r²SCAN gives L12 TiZn₃ (Pm3̄m) (remark: doubtful: it includes the strain energy of another functional's geometry) a formation energy per atom of -0.21 eV per atom.